Calculations on RbNaZrF6 (P4/nmm) with r2SCAN meta-GGA yield a minimum anti-site pair energy of 1.43 eV.